LAK + Boltzmann transport with a constant relaxation time gives LaCu2 (No. 191) (crystal structure from r2SCAN) (remark: the same calculation in r2SCAN missed its lab check on Hall coefficients for a constant mean free path; the mean Hall coefficient's sign depends on the scattering that is assumed) an ordinary Hall effect (OHE) coefficient in a weak a-axis magnetic field at 295 K (negative for electrons) of -0.814 ×10⁻¹⁰ m³/C, an ordinary Hall resistivity per unit field ρH/B at 295 K for weak B along c (negative for electron-like conduction) of -1.21 ×10⁻¹⁰ m³/C and a direction-averaged ordinary low-field Hall coefficient RH at 295 K (negative for electrons) of -0.945 ×10⁻¹⁰ m³/C.